Calculated properties

| Formula | Symmetry | System | Theory | Remark | WF (avg. of top and bottom faces) [eV] |
|---|---|---|---|---|---|
| CoSi2 | Fm-3m | free-standing 3.07 nm thick (111) film, 30 atomic layers, both faces Si-terminated and cut 0.77 Å above the next Co layer, with 8.2 F atoms/nm² adsorbed in an ordered layer on the top face | r2SCAN meta-GGA | this method missed its lab check on elements' work functions | 5.91 |